Simulation summary

According to the Bethe-Salpeter equation for an X-ray absorption spectrum (on r2SCAN's bands), H₃AsO₃ in R-3 has a cross-section at the first peak of the O K edge by the Bethe-Salpeter equation of 2.084 Mb.
According to the Bethe-Salpeter equation for an X-ray absorption spectrum (on r2SCAN's bands), RbIO₄ in I4₁/a has a cross-section at the first peak of the O K edge by the Bethe-Salpeter equation of 3.182 Mb.